First-principles data

At the optB88-vdW level, the neutral P vacancy (next to 1 Al and 3 In) in CuPt-ordered InAlP₂ [R3m] (28-atom host supercell, chemical potentials taken from the elemental phases) (remark: doubtful: it includes the strain energy of another functional's geometry) shows an energy of formation of 2.2 eV. At the PBE0@PBE level, an atomically thin sheet of Ge₂SeTe [P2₁/m] (1 layer thick) shows a calculated minimum direct band gap of 1.657 eV. At the DFT-PBE level, a (001) slab of orthorhombic Mo₂C (film thickness 7.8 Å) shows a work function φ of 3.2 eV. In the lab, Mo2C (phase not stated) shows a work function of 4.74 eV. At the DFT-r2SCAN level, In₆P₄AsSb [Cm] shows a calculated HOMO-LUMO gap of 0.081 eV. According to WC, a (110) slab of RuCoSi₂ [P4/mmm] (film thickness 8.2 Å) has a density of states N(E) averaged over approximately EF ± 0.2 eV of 0.423 states/eV per atom. According to DFT-r2SCAN, In3P2As [I-4m2] has an atomic volume of 27 Å3/atom. At the DFT-PBE level, a neutral single vacancy in hcp Ru [P6₃/mmc] (supercell of 36 atoms) shows a density of states N(E) averaged over approximately EF ± 0.4 eV of 0.885 states/eV per atom. According to DFT-PBE, wurtzite GaAs has a heat of formation of -0.3 eV per atom. Experimentally, GaAs (F-43m) has a formation enthalpy of -71 kJ/mol (298 K). According to MACE-MPA-0 (machine-learned potential), Sn₅Sb [Cm] has a min. optical phonon freq. at Γ (imag. as negative) of 28.65 cm-1. According to DFT-r2SCAN, an atomically thin sheet of Hf₃S₅Se [R3] (1 layer thick) (remark: doubtful: it includes the strain energy of another functional's geometry) has a heat of formation of -1.8 eV per atom. At the DFT-PBE level, the (010) surface of Ta3CN2 [Amm2] (4.6 Å film) shows a density of states N(E) averaged over approximately EF ± 0.2 eV of 1.062 states/eV per atom. According to DFT-HSE06, MnZnBr₄ [P2/m] has a magnetic moment of 0.8 μ_B/atom. At the DFT-r2SCAN level, a (111) slab of Te [Pm3̄m] (film thickness 7.3 Å) (remark: doubtful: it includes the strain energy of another functional's geometry) shows a surface formation energy of 0.6 J/m². According to DFT-HSE06, a (010) slab of YScInN₃ [Imm2] (film thickness 7.0 Å) has a valence band maximum below the vacuum level of 4.3 eV. At the DFT-PBEsol level, a (100) slab of Cu3Ti-type Cu₃Sn (film thickness 4.3 Å) shows a work function φ of 4.6 eV. According to LAK, Li₂TaNbO₆ [R3] has a calculated E_gap of 4.1 eV. According to PBE0, SnPb₃Se₄ [Pm3̄m] (remark: doubtful: it includes the strain energy of another functional's geometry) has an enthalpy of mixing ΔH_mix from the Fm3̄m end members PbSe and SnSe of 22.20 meV per atom. At the DFT-PBEsol level, Ta₃V [Fm3̄m] shows an atomic volume of 17 Å3/atom. At the PBE+D3(BJ) level, CuZnAsBr [R3m] shows a heat of formation of -0.2 eV per atom. According to DFT (LDA), a Te substitutional in A7 Sb (site fraction 1/32) has a density of states N(E) averaged over approximately EF ± 0.4 eV of 0.239 states/eV per atom. At the DFT-PBEsol level, a (101̄0) slab of Mg₂ZnO₃ [P3̄m1] (film thickness 5.2 Å) shows an electron affinity of 4.3 eV. According to DFT-PBEsol, a (112̄0) slab of Al₃As₂Sb [P3m1] (film thickness 8.3 Å) has a valence band maximum below the vacuum level of 5.1 eV. At the PBE+D3 level, a (101̄0) slab of 2H-ZnS (film thickness 13.3 Å) shows an electron affinity of 3.9 eV. In the lab, ZnS (phase not stated) shows an electron affinity of 3.82 eV (300 K). At the DFT-PBE level, As substituting for Ge (next to 4 Si) in SnSi2Ge3 [P3m1] (1 in 12) shows an energy of substitution of 0.4 eV.